DFT results

IrCo<sub>3</sub>Ni (Imm2, No. 44), +2% (010) biaxial strain, out-of-plane dimension fixed; r2SCAN; magnetization M 0.0 μ_B/atom